Computed values

As2 B2 Ga1 Sb1 [Imm2], -0.5% biaxial strain in the (100) plane by DFT-PBEsol → average DOS within approximately ±0.2 eV of the Fermi level 0.177 states/eV per atom, E(ε) − E(0) 0.684 meV/atom, avg. in-plane stress (+ = tension) -1.123 GPa
WC-type vanadium carbide by hybrid DFT (HSE06) → average DOS within approximately ±0.2 eV of the Fermi level 0.178 states/eV per atom, spin polarisation of the electronic states near the Fermi level 16.12 %, largest atomic spin magnetic moment 0.907 μ_B
Cl2 Co1 O2 Pb2 [I4/mmm] by optB88-vdW → average DOS within approximately ±0.2 eV of the Fermi level 0.572 states/eV per atom, spin polarisation of the electronic states near the Fermi level -83.62 %, largest atomic spin magnetic moment 2.073 μ_B
As1 S4 Ti1 [P2/m] by BEEF-vdW → average DOS within approximately ±0.2 eV of the Fermi level 0.395 states/eV per atom
Tl1 Y3 [Pm-3m], -0.75% biaxial strain in the (111) plane by DFT-PBEsol → average DOS within approximately ±0.2 eV of the Fermi level 1.403 states/eV per atom, average Fermi velocity 2.413 10⁵ m/s, E(ε) − E(0) 0.979 meV/atom, avg. in-plane stress (+ = tension) -0.822 GPa
Cu1 Ge4 Lu2 Rh1 [Amm2], on the lattice of La2RhCuGe4 by DFT-PBEsol → average DOS within approximately ±0.2 eV of the Fermi level 0.342 states/eV per atom
Co4 Cu3 [I4/mmm] by DFT-PBEsol → average DOS within approximately ±0.2 eV of the Fermi level 0.943 states/eV per atom, spin polarisation of the electronic states near the Fermi level -62.27 %, largest atomic spin magnetic moment 1.476 μ_B
Al1 Pt1 Ru1 [Cmcm] by r2SCAN+rVV10 → average DOS within approximately ±0.2 eV of the Fermi level 0.807 states/eV per atom